DFT results

Within r²SCAN+rVV10, the reaction As-As + H2O → As-OH + H-As of one molecule with one As-As bond in As$_2$Se$_3$ (amorphous) (mean over 3 typical bonds) (remark: barely checked against measurements; a learned potential made the glass; probably about 0.2 eV too low, to judge by coupled cluster on molecules; many such bonds gave no path; at some sites the attacked bond doesn't fully break; at some sites a higher saddle may lie on the way) is found to have a transition-state energy (relative to the free gas and the empty glass) of 1.85 eV and an activation barrier (from the molecule's lowest state beside the bond) of 2.31 eV.
The reaction FeH* + Cl* → Fe vacancy + FeHCl(g) at a top Fe atom (originally bonded to 5 Cl) on FeCl2(10-14) (1.50 nm² cell) was studied in rev-vdW-DF2//r²SCAN+rVV10 (remark: not checked against measurements; a structure isn't fully relaxed; includes a rearrangement of the surface; its electronic state is in doubt; the vacancy's form may be peculiar to r2SCAN+rVV10), where its desorption energy of the etch product equals 1.81 eV.
Within PBEsol, Cs2Cu5Se4 in Cmcm (r2SCAN structure, axes a < c < b) is found to have a ballistic conductance per area (across the (001) plane) of 0.0649 ×10¹⁵ S/m², a ballistic conductance per area (across the (100) plane) of 0.272 ×10¹⁵ S/m², a ballistic conductance per area (across the (010) plane) of 0.0342 ×10¹⁵ S/m², a ballistic conductance per area (across the (110) plane) of 0.267 ×10¹⁵ S/m², a ballistic conductance per area (across the (101) plane) of 0.263 ×10¹⁵ S/m² and a ballistic conductance per area (across the (011) plane) of 0.0587 ×10¹⁵ S/m².
Within PBEsol ΔSCF on r²SCAN+rVV10 geometries, an F atom (bonded to Si of the surface) of reacted GeF4 (split into F3GeHO (with OH from the slab, with no bond to the surface) and F (on Si)) on (101)-oriented α-cristobalite SiO$_2$ with a single-silanol surface concentration of 4.9 × 10¹⁴ cm⁻² (coverage 0.61 per nm²) (remark: not checked against measurements; other products may be lower) is found to have a core-level F 1s binding-energy shift (relative to F bonded to Ge in gaseous GeF4) of -1.40 eV.
Within transition-state theory on rev-vdW-DF2//r²SCAN+rVV10, the reaction Mo(PhEt)2 → Mo(PhEt)* + PhEt* (Mo(PhEt)2 = bis(ethylbenzene)molybdenum) at a full inhibitor layer of pyridine (bound by pyridine → C5H4N* + ½ H2; 4.5 per nm²) on clean TiN(100) (1.78 nm² cell, gas at 10 Pa) (remark: not checked against measurements; a structure isn't fully relaxed; from a constrained structure, not a true saddle; its electronic state is in doubt; the final products' energy is unknown; with estimated vibrations) is found to have a log10 of the net rate per site in s⁻¹, ignoring competing reactions (150 °C) of -97.6, a log10 of the net rate per site in s⁻¹, ignoring competing reactions (250 °C) of -79.3 and a log10 of the net rate per site in s⁻¹, ignoring competing reactions (350 °C) of -66.9.
an O vacancy near the interface of amorphous Al2O3 on β-Ga2O3(-201) (1.1 Å into the amorphous Al2O3 from interface 1) was studied in HSE06 (remark: one site in one model; a metastable level; a lower structure may be missing; this method missed its lab check), where its transition level above valence band of β-Ga2O3 (+2/+1) equals 3.82 eV.
Within r²SCAN+rVV10, Hf$_{0.5}$Zr$_{0.5}$O$_2$ in the tetragonal P42/nmc structure with Mg replacing 3.12% of the cations, charge-balanced by vacancies on 1.56% of the O sites (clamped to the polar phase's (111) plane at +3% biaxial strain, in its own lowest orientation, one quasi-random Zr16Hf15MgO63 cell) (remark: the tetragonal cell is distorted, and is tetragonal only on average) is found to have a mean Born effective charge of Mg of 2.25 e, a mean Born effective charge of Hf of 5.18 e, a mean Born effective charge of Zr of 5.29 e and a mean Born effective charge of O of -2.61 e.
Within ωB97M-V//ωB97X-D3(BJ), the gas-phase reaction NH3 + SiH(NH2)3 → H2 + Si(NH2)4 (second reactant: a molecular model of a hydride on nitride; surface modeled: silicon nitride) (remark: not checked against measurements) is found to have a reaction enthalpy at 298 K of -64.3 kJ/mol, a Gibbs energy of reaction at 100 °C and 1 bar of -45.9 kJ/mol, a Gibbs energy of reaction at 200 °C and 1 bar of -41.6 kJ/mol, a Gibbs energy of reaction at 300 °C and 1 bar of -37.7 kJ/mol and a Gibbs energy of reaction at 400 °C and 1 bar of -34.1 kJ/mol.
Within scalar-relativistic r²SCAN, an isolated Kr⁰–Tc⁰ atom pair (lowest electronic state found, head-on collision, by centre-of-mass energy) (remark: not checked against measurements) is found to have a distance of closest approach (at 1000 eV) of 0.643 Å and a distance of closest approach (at 3000 eV) of 0.4622 Å.
Within B2GP-PLYP-D3(BJ)//ωB97X-D3(BJ), gaseous (SiCl3)2O (name: hexachlorodisiloxane) is found to have a vertical ionization energy of 11.57 eV, an adiabatic ionization energy of 10.87 eV and an adiabatic electron affinity of 0.71 eV.
Within HSE06 (relaxed in HSE06), O interstitial in an amorphous In-Zn mixed oxide (In:Zn = 5:1 by moles of metal) (at a site where it rests at charge 0 as a peroxide ion, with O bonded to In at 2.11 Å, In at 2.17 Å, and O bonded to In at 2.12 Å, In at 2.16 Å, Fermi level at the conduction band minimum, against ½O2) (remark: a learned potential made the glass; not checked against measurements, and a related check on crystals missed; one site in one model) is found to have a formation energy (charge 0) of 0.76 eV.
Within r²SCAN + SOC, Zr2Be17 in R-3m (r2SCAN structure) is found to have a product ρλ of resistivity and mean free path (constant mean free path, along a) of 18.6 ×10⁻¹⁶ Ω m², a product ρλ of resistivity and mean free path (constant mean free path, along c) of 17.8 ×10⁻¹⁶ Ω m² and a product ρλ of resistivity and mean free path (constant mean free path, from the conductivity's mean over directions) of 18.3 ×10⁻¹⁶ Ω m².
A surface Si atom (bonded to 3 Co and 3 Si, and to F of the adsorbate; 0.1 Å below the adsorbate-free surface's top heavy atom; one of 2 alike) beside reacted SF4 (split into FS (on Co and Si) and 3 × F (on Si)) on bare CoSi2(111), ending in a Si-Co-Si trilayer (coverage 0.91 per nm²) was studied in r²SCAN+rVV10 (remark: other products may be lower), where its shortest bond length Si-Co equals 2.32 Å, its longest bond length Si-Co equals 2.36 Å, its shortest bond length Si-Si equals 2.49 Å, its longest bond length Si-Si equals 2.55 Å and its bond length Si-F (to the adsorbate) equals 1.60 Å.
Within DD-PBE0 on HSE06 geometries, the Ti$_{Hf}$–V$_{O}$ pair in monoclinic hafnium oxide (charge -2, spin 1, on the O site with 4 Hf at a mean 2.20 Å, about C1 symmetry, nucleus: Hf with 6 O at 2.05 to 2.26 Å, 3.25 Å from the atom with the most spin) is found to have a net spin on the atom (in its Voronoi cell) of 0.035 electrons.
Within r²SCAN+rVV10, the etch step HF(g) → F (on 1 Sn) + H (on 1 O) (HF splitting its H-F bond, starting over Sn and O) on clean (110) facet of rutile-structured SnO$_2$ (1.29 nm² cell) (remark: not checked against measurements; no saddle was found; sensitive to the slab's thickness) is found to have an activation barrier (from the start of the path) of 0.00 eV.
Within r²SCAN-D4/SMD//B3LYP-D4, the reaction of HBr with In(OH)$_2$(H$_2$O)–OIn(OH)$_2$(H$_2$O) (model compound for In$_2$O$_3$) that cleaves the In–O linkage in aqueous solution (3 further explicit waters, etchant at 1 mol/L, its parts already together, a path on which the metal first binds the new group) (remark: this method missed its lab check; includes the metal's uptake of water; the metal may hold too few waters; forms with a further bridge, which can be much lower, were left out) is found to have a Gibbs energy of the reactant complex relative to the separated reactants (25 °C) of -86.9 kJ/mol, a Gibbs energy of the first transition state relative to the separated reactants (In-Br forms, 25 °C) of -81.4 kJ/mol, a Gibbs energy of the second transition state relative to the separated reactants (In-O breaks, 25 °C) of -94.5 kJ/mol and a Gibbs energy of the product complex relative to the separated reactants (25 °C) of -100.6 kJ/mol.